At the HSE06 level, neutral Nb on the Ta site (Nb_Ta) in TiTa₂NbC₄ (P4/mmm) (supercell size: 32 atoms) shows a density of states within about 0.4 eV of the Fermi level of 0.263 states/eV per atom.
At the r²SCAN+SOC level, P on the As site (P_As) in Sc₈As₃SeS₄ (R3̄m) (1 of 6 replaced) (remark: doubtful: it includes the strain energy of another functional's geometry) shows a substitution energy of -0.4 eV.
According to r²SCAN, neutral Zn on the S site (Zn_S) (site 4 of 4) in Mg₂Zn₃S₄Se (Imm2) (supercell size: 30 atoms) has a mean outward shift of the defect site's first shell of neighbours of 0.043 Å and a largest shift of a host atom of 0.527 Å.
According to rev-vdW-DF2, a thin (100)-oriented layer of InSnBi (approximately 9 Å thick, with Tl on the outermost In sites) has a density of states within about 0.2 eV of the Fermi level of 0.546 states/eV per atom.
According to PBEsol, Al₃In₃PAs₅ (P1) has a hole mass (harmonic mean over directions) of 0.180 m_e and an energy of mixing from In6PAs5 and Al6PAs5 in the R3 structure of 8.402 meV/atom.
According to PBEsol, the RhCu₈(110) surface (I4/mmm) (16.1 Å slab) has a density of states within about 0.2 eV of the Fermi level of 0.458 states/eV per atom.
At the PBEsol level, the (10-11) surface of SrPtO3 (R-3) (9.2 Å film) shows an electron affinity of 4.9 eV.
According to PET-OMat-S (machine-learned potential), SrAu3 (R-3m) has a bulk modulus of 56 GPa.
At the r²SCAN level, KBaTa2O6 (Fm-3m) shows a lattice constant a of 8.084 Å.
At the HSE06 level, KHfO₃ (C2/m) shows a shear modulus (Hill average) of 48.90 GPa, a Young's modulus (Hill average) of 128.1 GPa, a Poisson's ratio (Hill average) of 0.309, a longitudinal speed of sound in a polycrystal of 5.354 km/s, a transverse speed of sound in a polycrystal of 2.812 km/s and an elastic Debye temperature of 386.1 K.
According to HISS, Zr₄Ni₈AlGaSb₂ (C2/m) has a density of states within about 0.4 eV of the Fermi level of 0.364 states/eV per atom.
At the r²SCAN+D3(BJ)-ATM level, a bismuth dopant on an iridium site in IrCa₄O₆ (R3̄c) (sublattice concentration 1/4) (remark: doubtful: it includes the strain energy of another functional's geometry) shows a substitution energy of 0.7 eV.